Calculated properties

optB88-vdW//r²SCAN+rVV10 gives aniline adsorbed on β-Si<sub>3</sub>N<sub>4</sub>(0001) with 6.0 OH/nm² and 6.0 NH/nm² (1.50 nm² cell) (remark: not checked against measurements; the slab has a lower form) an energy of molecular adsorption, with negative values meaning bound of -0.86 eV.